First-principles data

Task: estimate the DD-PBE0 on HSE06 geometries result for a Mg substitutional on Ti (MgTi) in anatase titanium dioxide (charge -1, spin 1/2, about C2v symmetry, nucleus: Ti with 6 O at 1.84 to 2.07 Å, 2.07 Å from the atom with the most spin, mean of 2 alike) (remark: this charge is never the stable one).
Answer: isotropic part of the ⁴⁷Ti hyperfine tensor 3.06 MHz, ⁴⁷Ti anisotropic hyperfine coupling b (A∥ = a + 2b) -0.19 MHz, nuclear quadrupole coupling constant CQ of ⁴⁷Ti 16.8 MHz and atomic spin population (Voronoi partitioning) -0.023 electrons